| Formula | Space group | Case | Theory | Remark | Cell volume per atom [A^3/atom] |
|---|---|---|---|---|---|
| Ga4Se3S | P3m1 | - | PET-OMat-S+D3(BJ) (machine-learned potential) | - | 23.8 |
| ordered InSe0.75S0.25 | Pm-3m, No. 221 | -1.5% strain applied along the [111] axis | GGA-PBEsol | - | 23.9 |
| HfTi4N5 | Immm | at 12 GPa | SevenNet-l3i5 (machine-learned potential) | - | 9.7 |
| Ce2RuBiO6 | P4/mmm | - | GGA-PBEsol | doubtful | 14.1 |